{"formula": "orthorhombic Hf0.5Zr0.5O2 capacitor with W(001) electrodes and 6.0 excess oxygen atoms per nm²", "case": "Zr atom (bonded to 7 O at 2.04 to 2.49 Å; 2.9 Å from the defect's centre; 2.4 Å into the orthorhombic Hf0.5Zr0.5O2 from the electrode's outer plane that the polarization points towards) at a W vacancy (in the electrode's outer plane that the polarization points towards) in a stack", "xc": "r²SCAN ΔSCF", "remark": "atoms' shifts narrowly missed their lab check; one small model of the interface; the stack has a lower, rebuilt form; includes a wider rearrangement of the stack; atoms move off their sites; a final state screened by an electron from the metal, up to 1 eV under the poorly screened one; the oxide's binding energies are probably too high", "EB^F(Zr 3d, solid) − EB^V(Zr 3d, ZrF4 gas) [eV]": -8.87}